[r2SCAN+rVV10] hexagonal WSe2 (0001)/trigonal MgAl2C2 (10-11) stack, coincidence cell 3: work of separation (WoS) = 0.437 J/m^2, closest atomic contact across the interface = 2.81 Å, interfacial dipole = 0.207 eV
[r2SCAN+rVV10 with HSE06 band edges] Mo0.75W0.25Se2/PtSe2 heterobilayer (remark: this method failed a lab check: barrier for holes): VBM of PtSe2 relative to Mo0.75W0.25Se2 = -0.292 eV
[r2SCAN+rVV10 with HSE06 band edges] cubic KCl (100) covered by tetragonal OsAl2 (001): VBM of OsAl2 relative to KCl = 4.97 eV, CBM of OsAl2 relative to KCl = -0.588 eV
[r2SCAN+rVV10] orthorhombic CoB (110)/cubic TiC (100) stack, coincidence cell 2: work of separation (WoS) = 3.56 J/m^2, closest atomic contact across the interface = 1.55 Å, Φ(CoB) − Φ(TiC) = 0.682 eV